First-principles data

compound, symmetry, system, method, remark, result
monoclinic HfO2, P21/c, "Si on Hf's site next to a vacancy of O, on the O site with 3 Hf neighbours at a mean 2.08 Å, net spin 0 μB at charge -2 and 1 μB at charge -3, in a metastable form at charge -3", DD-r2SCAN, a lower electronic state was found; it has rearranged away from the named sites; one charge is never the lowest (negative U); such values missed their lab check, "reorganisation energy λ for q = -2, starting at the q = -3 equilibrium geometry 1.15 eV; Huang–Rhys factor on the q = -2 potential energy surface, starting from the q = -3 structure 47; energy of the effective phonon mode at charge -2, 1D configuration coordinate for the -2/-3 transition 20 meV; reorganisation energy λ for q = -3, starting at the q = -2 equilibrium geometry 0.95 eV; Huang–Rhys factor on the q = -3 potential energy surface, starting from the q = -2 structure 38; energy of the effective phonon mode at charge -3, 1D configuration coordinate for the -2/-3 transition 19 meV"
α-cristobalite SiO2(101) with 4.9 single silanols per nm², -, "reaction O-AlCl2* + H2O2 → O-AlCl(OOH)* + HCl (co-reactant's ligand exchange; following O-H* + AlCl3 → O-AlCl2* + HCl; the grafted Al is bonded to one O and one OH of the surface), 1.63 nm² cell", HSE06-D3(BJ)//r2SCAN+rVV10, -, "lowest unoccupied eigenvalue of the final-state slab (E_vac = 0, any gas-phase product removed) -1.41 eV"